{"compound": "CsClF2", "space_group": "C2/m", "method": "TASK", "theoretical band gap [eV]": 4.7}
{"compound": "(0001)-oriented MgNi3 surface", "space_group": "P63/mmc", "system": "film thickness 8.2 Å", "method": "v2-sregTM", "theoretical band gap [eV]": 0.0}
{"compound": "YHfNi2Al4", "space_group": "Amm2", "system": "neutral Al on the Hf site, 32-atom cell, chemical potentials of the pure elements", "method": "r2SCAN+rVV10", "E_form [eV]": 1.3}
{"compound": "Cu4GaP10", "space_group": "R3m", "system": "neutral missing Cu atom (6-fold site), 30-atom cell, chemical potentials of the pure elements", "method": "r2SCAN meta-GGA", "E_form [eV]": 1.8}
{"compound": "NaMg2AlS4", "space_group": "I-42m", "system": "Si atom occupying an Al lattice site, 1/8 substitution", "method": "N12", "remark": "doubtful: it includes the strain energy of another functional's geometry", "substitution energy E_sub [eV]": 3.1}
{"compound": "YScNb2O8", "space_group": "I-4", "method": "LAK", "remark": "doubtful: it includes the strain energy of another functional's geometry", "alloy formation enthalpy from the I41/a parent compounds YNbO4 and ScNbO4 [meV atom⁻¹]": 13.63}
{"compound": "cesium nickel fluoride", "space_group": "R3m", "system": "Sb atom occupying a Ni lattice site (site 1 of 2), 1/6 substitution", "method": "DD-r2SCANH", "remark": "doubtful: the moment doesn't fit the electron count, so bands are partly filled on this k-mesh", "theoretical max. energy gap near E_F [eV]": 4.965, "theoretical HOMO-LUMO gap [eV]": 0.000, "total magnetization of the cell [Bohr magnetons]": 2, "largest local magnetic moment (spin contribution) [Bohr magnetons]": 1.830}
{"compound": "L12 CoPt3", "system": "Rh atom occupying a Co lattice site, 1/8 substitution", "method": "DFT (PBEsol)", "remark": "doubtful", "substitution energy E_sub [eV]": 0.1}
{"compound": "Al2SbBi", "system": "(110)-cut slab, thickness: approx. 9 Å", "method": "DFT (PBEsol)", "CBM depth below vacuum [eV]": 4.1}
{"compound": "RuPt4Cu2Al", "space_group": "P4/mmm", "system": "neutral Al on the Cu site (next to 8 Pt and 4 Ru), 32-atom cell, chemical potentials of the pure elements", "method": "r2SCAN meta-GGA", "E_form [eV]": -2.0}
{"compound": "WCrFeAl", "space_group": "F-43m", "system": "Si substituting for Al, 1 in 8", "method": "r2SCAN+rVV10", "remark": "doubtful: the cells may be in different spin or electronic states, so their differences needn't come from the stated change", "substitution energy E_sub [eV]": -0.2}
{"compound": "TaTi3Si2Ge2", "space_group": "Pmm2", "system": "Mo substituting for Ta, 1 in 4", "method": "HSE06 hybrid DFT", "remark": "doubtful: it includes the strain energy of another functional's geometry", "substitution energy E_sub [eV]": 0.4}